DFT results

FORb3 in C2/c / r2SCAN+rVV10 / splitting of the top two valence bands 0.00 eV